Computed values

With rev-vdW-DF2, we obtain for Se (C222$_{1}$, No. 20) (-3% uniaxial deformation along [010]) a hole mass (harmonic mean over directions) of 0.752 m_e, an energy relative to the unstrained cell of 0.458 meV/atom and a uniaxial stress, positive in tension of -0.162 GPa. In experiments on unstrained Se (trigonal, P3121), the hole mass is 1.4 m_e (density-of-states).

With LDA, we obtain for Cd$_{2}$Zn$_{5}$S$_{7}$ (R3m, No. 160) a hole mass (harmonic mean over directions) of 0.523 m_e.

Calculations on Y$_{2}$S$_{2}$Se (Immm, No. 71) with r2SCAN yield a hole mass (harmonic mean over directions) of 0.705 m_e, a shear modulus (Hill average) of 28.05 GPa, a Young's modulus (Hill average) of 71.95 GPa, a highest zone-centre vibration of the computed cell of 308.7 cm⁻¹, a Poisson's ratio (Hill average) of 0.283 and a longitudinal speed of sound in a polycrystal of 4.899 km/s.

Calculations on K4Pt2Te3Se (Cm) (+1.6% biaxial strain in the (100) plane) with r2SCAN yield a hole mass (harmonic mean over directions) of 1.427 m_e, an energy relative to the unstrained cell of 3.202 meV/atom and a mean in-plane stress, positive in tension of 1.030 GPa.

Calculations on CaCu$_{2}$Se$_{2}$ (P-3m1, No. 164) with PBEsol yield a hole mass (harmonic mean over directions) of 0.227 m_e.

Calculations on CaS$_{2}$C$_{2}$O$_{6}$H$_{6}$ (R-3, No. 148) (lattice fixed to that of CaS$_{2}$C$_{2}$O$_{6}$F$_{6}$) with PBEsol+D3(BJ) (remark: doubtful) yield a hole mass (harmonic mean over directions) of 5.069 m_e.

Calculations on β-tridymite SiO$_{2}$ (P6$_{3}$/mmc, No. 194) (+2.25% [11-20]/[0001] shear strain) with mTASK (remark: doubtful) yield a hole mass (harmonic mean over directions) of 1.438 m_e.

With PBEsol, we obtain for Pb3Ge5Se2Te6 (Cm) (-1% uniaxial strain along [100]) (remark: doubtful: the gap is so narrow that the bands may be inverted) a hole mass (harmonic mean over directions) of 0.093 m_e.